TiHI (P63/mmc)
functional: PBEsol
enthalpy of formation: -0.17 eV per atom